Calculated properties

r²SCAN predicts that triclinic Ti₄Pd₂₀AgAu₁₁In₄ [P-1, No. 2] has a magnetization M of 0.00 Bohr magnetons per atom.

vdW-DF-cx predicts that orthorhombic CsCaNdTe₃ [Pmmn, No. 59] (remark: 4f moments left out) has a magnetization M of 0.00 Bohr magnetons per atom.

r²SCAN predicts that trigonal LiNb₈O₁₁ [P-3m1, No. 164] has a magnetization M of 0.00 Bohr magnetons per atom.

HSE predicts that CuZnGaSe3 [Cm] has a magnetization M of 0.00 Bohr magnetons per atom.

r²SCAN+rVV10 predicts that rhombohedral Rb₇Sc₁₅S₁₈ [R-3, No. 148] has a magnetization M of 0.00 Bohr magnetons per atom.

r²SCAN+rVV10 gives cubic Cs₃AsSe₃ [P2₁3, No. 198] a magnetization M of 0.00 Bohr magnetons per atom.

HSE predicts that orthorhombic HgZn₂S₃ [Fdd2, No. 43] has a magnetization M of 0.00 Bohr magnetons per atom.

r²SCAN+rVV10 gives cubic zinc hexafluorostannate [Fm-3m, No. 225] a magnetization M of 0.00 Bohr magnetons per atom.

r²SCAN gives Nb2SiSe2 [P63/mmc] a magnetization M of 0.00 Bohr magnetons per atom.

r²SCAN+rVV10 predicts that Rb2Li2HfTe4 [C222] has a magnetization M of 0.00 Bohr magnetons per atom.

r²SCAN+D4 gives trigonal La₅Ge₂As₂ [P-3m1, No. 164] (remark: the magnetic order is undecided) a magnetization M of 0.10 Bohr magnetons per atom.

r²SCAN gives GaGeAsO6 [P42nm] a magnetization M of 0.00 Bohr magnetons per atom.